{"compound": "orthorhombic Be1 Cd1 S1 Se1", "space_group": "Pmn21", "system": "+2.4% (001) biaxial strain", "method": "PBEsol", "total (electronic + ionic) dielectric constant": 9.7}
{"compound": "trigonal B1 Ga1 P2", "space_group": "P3m1", "system": "+2% uniaxial deformation along [1-100]", "method": "MS-PBEl", "remark": "doubtful: the cell may not be fully relaxed", "strain energy Es [meV/atom]": 3.154, "applied uniaxial stress (σ > 0 for tension) [GPa]": 3.591}
{"compound": "tetragonal Cu1 In1 Mg1", "space_group": "I4mm", "method": "r2SCAN", "formation energy [eV atom⁻¹]": -0.01}
{"compound": "TiAg2", "space_group": "P6/mmm", "method": "HSE06", "volume [Å^3/atom]": 17.1}
{"compound": "tetragonal As1 Cu4 Mg4 P3", "space_group": "I4mm", "method": "r2SCAN", "formation energy [eV atom⁻¹]": -0.47}
{"compound": "cubic Ga4 In1 Mg1 Se8", "space_group": "F-43m", "method": "r2SCAN", "remark": "without LO-TO splitting", "top zone-centre optical mode [cm^-1]": 278}
{"compound": "orthorhombic Sb1 Se1 Sn1", "space_group": "Pmn21", "method": "r2SCAN", "crystal density [g/cm3]": 5.690, "mean nearest-neighbor separation [Å]": 2.703, "unit cell dimension a [Å]": 4.549, "b-axis lattice constant [Å]": 5.782, "unit cell dimension c [Å]": 7.088, "avg. NN distance at the Sn site (6 neighbors) [Å]": 3.011}
{"compound": "tetragonal Ag2 Ge2 Sr1", "space_group": "I4/mmm", "system": "lattice fixed to that of SrNi2Ge2", "method": "PBEsol", "density of states within about 0.2 eV of the Fermi energy [states/eV per atom]": 0.250, "directionally averaged bare plasma frequency [eV]": 5.773, "unscreened plasma energy in the basal plane [eV]": 5.468, "unscreened plasma frequency along c [eV]": 6.340, "orientation-averaged ρλ product [10⁻¹⁶ Ω m²]": 14.33, "in-plane ρλ product [10⁻¹⁶ Ω m²]": 15.89}
{"compound": "orthorhombic Al1 V5", "space_group": "Cmmm", "method": "HISS", "remark": "without LO-TO splitting", "top zone-centre optical mode [cm^-1]": 399}
{"compound": "2H-YCuO2", "space_group": "P63/mmc", "system": "-0.5% (0001) biaxial strain", "method": "PBEsol", "total (electronic + ionic) dielectric constant": 10.9}
{"compound": "monoclinic Ge5 N8 Si1", "space_group": "Cc", "method": "PBEsol", "lowest Γ-point phonon frequency excluding acoustic modes (imaginary reported as negative) [cm^-1]": 114.3, "average electronic part of the relative permittivity": 5.029, "n_avg (long-wavelength limit, mean over directions)": 2.243}
{"compound": "tetragonal Al2 As1 P1", "space_group": "P-4m2", "system": "pressure: 2 GPa", "method": "r2SCAN", "lowest Γ-point phonon frequency excluding acoustic modes (imaginary reported as negative) [cm^-1]": 127.0, "κl,avg (300 K) [W/m-K]": 68.12, "κL perpendicular to c at room temperature [W/m-K]": 72.36, "lattice thermal conductivity in the c direction at room temperature [W/m-K]": 59.66, "average lattice thermal conductivity of the isotopically pure crystal at room temperature [W/m-K]": 68.12}
{"compound": "orthorhombic Al1 Mg2 Pd2", "space_group": "Immm", "method": "LAK", "calculated bandgap energy [eV]": 0.00}
{"compound": "Ti2PdSi2", "space_group": "Immm", "method": "PET-OMat-S (machine-learned potential)", "volume [Å^3/atom]": 15.1}
{"compound": "monoclinic Br1 Cd3 I2 P1", "space_group": "Pm", "system": "lattice fixed to that of Cd3PClI2", "method": "HSE06", "calculated bandgap energy [eV]": 2.13}
{"compound": "orthorhombic Au2 Cs2 S1 Se3", "space_group": "Amm2", "method": "r2SCAN+SOC", "remark": "doubtful: it includes the strain energy of another functional's geometry", "formation energy [eV atom⁻¹]": -0.74}